According to r2SCAN meta-GGA, an O atom (bonded to 1 In, 1 Ga and 1 Zn; 2.85 Å from the defect) at interstitial H (charge -1; as H on metal; nearest metals Ga at 1.8 Å, In at 2.0 Å, Zn at 2.3 Å, Ga at 2.9 Å and In at 3.2 Å) in InGaZnO4 with an amorphous structure (remark: such values missed their lab check; a learned potential made the glass; usually not the lowest form at this charge; includes a lasting rearrangement of the glass) has a ¹⁷O NMR quadrupolar coupling parameter C_Q of -3.31 MHz and a quadrupolar asymmetry of 0.86.